{"formula": "LaYInGa", "sg": "P4mm, #99", "case": "(110) facet, slab thickness = 10.4 Å", "xc": "DFT-r2SCAN", "surface formation energy [J m⁻²]": 0.9}
{"formula": "MgY3Pd2CuAl2", "sg": "Amm2", "case": "(110) surface, 5.7 Å film", "xc": "DFT-r2SCAN", "surface formation energy [J m⁻²]": 1.4}
{"formula": "CoNi2Sn4", "sg": "C2/m, #12", "case": "(001) facet, slab thickness = 10.0 Å", "xc": "DFT-HSE06", "remark": "doubtful: it includes the strain energy of another functional's geometry", "surface formation energy [J m⁻²]": 0.9}
{"formula": "ZrAu2", "sg": "I4/mmm, #139", "case": "(110) facet, slab thickness = 7.5 Å", "xc": "PET-MAD-S 1.6 (machine-learned potential)", "surface formation energy [J m⁻²]": 1.4}